Simulation summary

## YSi2 (P6/mmm), Bi substituting for Si, 1 in 16
SCAN results
remark: doubtful: it includes the strain energy of another functional's geometry
substitution energy: 1.76 eV

## h-TiAl₂, Co_Al (site 3 of 3), 1/24 substitution
SevenNet-0 (machine-learned potential) results
substitution energy: 0.14 eV

## Ga4Al3N3P4 (Cm), C substituting for N (next to 4 Al), 1 in 9
r²SCAN+D3(BJ)-ATM results
substitution energy: 2.30 eV

## Ba2 Ga3 In1 Mg4 (No. 115), Zn_Mg (site 2 of 3), 1/16 substitution
HSE06 results
remark: doubtful: it includes the strain energy of another functional's geometry
substitution energy: 0.04 eV

## ordered Sn₀.₄Si₀.₆ (No. 119), Bi_Sn (site 2 of 3), 1/12 substitution
r²SCAN+SOC results
substitution energy: 1.29 eV

## chalcopyrite CuAlSe2 (I-42d), Ni substituting for Cu, 1 in 16
r2SCAN results
substitution energy: 0.62 eV

## Ge1 La2 Rh3 (No. 194), Sb_Ge, 1/6 substitution
r2SCAN results
substitution energy: -0.18 eV

## C1 Co3 Zn1 (No. 166), Ga_Zn, 1/7 substitution
PBEsol results
substitution energy: -0.64 eV

## Ge2 La5 Te1 (No. 69), Bi_Ge (site 2 of 2), 1/8 substitution
r²SCAN+D3(BJ)-ATM results
remark: doubtful: it includes the strain energy of another functional's geometry
substitution energy: 0.09 eV

## Cd7Se2Te5 (R3m), Zn substituting for Cd (site 4 of 7), 1 in 21
AM05 results
remark: doubtful: it includes the strain energy of another functional's geometry
substitution energy: 0.32 eV

## Mg7 Sb1 (No. 225), Mn_Mg (next to 12 Mg), 1/28 substitution
HSE06 results
remark: doubtful: it includes the strain energy of another functional's geometry
substitution energy: 0.22 eV

## A15 Nb₃Ge (No. 223), As_Nb, 1/24 substitution
PET-OMAD-S (machine-learned potential) results
substitution energy: 0.14 eV